a-SiO$_2$ functionalized with OH at 4.1 groups/nm², surface O atom (bonded to Si, and to Sn of the adsorbate; 0.2 Å below the adsorbate-free surface's top heavy atom; one of 2 alike) beside the adsorbed product of the step O-H* + O-Sn(NMe2)3* → (O)2Sn(NMe2)2* + HNMe2 (earlier: Sn(NMe2)4 binds at O-H and loses NMe2 as HNMe2), at a coverage of 0.69/nm²
functional: r2SCAN+rVV10
remark: one small patch, and a learned potential made the glass; the surface is metastable, as it has a lower form; the product may have lower forms
internuclear distance of the oxygen-silicon bond: 1.61 angstrom
surface–adsorbate O–Sn bond length: 1.96 angstrom